harmonic transition-state theory on r2SCAN+rVV10//rev-vdW-DF2 run on the reaction C2* → 2 C* on Si-terminated tetragonal MoSi2(112) (remark: the same calculation in rev-vdW-DF2 missed its lab check on barriers; the surface itself rearranges; a much lower path may exist) finished: log10 of the rate constant of the forward reaction in s⁻¹ at 200 °C = -9.0, log10 of the rate constant of the forward reaction in s⁻¹ at 300 °C = -5.1, log10 of the rate constant of the forward reaction in s⁻¹ at 400 °C = -2.4, log10 of the site-normalized backward rate constant in s⁻¹ at unit coverages, 300 °C = -0.2